When a surface Al atom (bonded to 3 N, and to I of the adsorbate; level with the adsorbate-free surface's top heavy atom) beside reacted SiH2I2 (split into H2ISi (on Al and N) and I (on Al)) on bare AlN(10-10) (coverage 1.08 per nm²) is calculated with PBEsol ΔSCF on r2SCAN+rVV10 geometries (remark: its lab check passed, but had no case like this; other products may be lower), the core-level Al 2p3/2 binding-energy shift (relative to the substrate's own line) is 1.12 eV.